Computed values

When the third transition state in the aqueous cleavage of the Si-O bond of Si(OH)3-OB(OH)2 (a cluster model of borosilicate glass) by HF (3 further explicit waters, etchant at 1 mol/L, associative path; at this point: Si-O breaks) is calculated with B3LYP-D4/C-PCM, the Si–O distance to the leaving group is 2.224 angstrom and the imaginary frequency (absolute value) is 116 cm⁻¹.